Computed values

When Al2B2MoNb3 (P3m1) is calculated with HSE06, the theoretical band gap is 0.00 eV.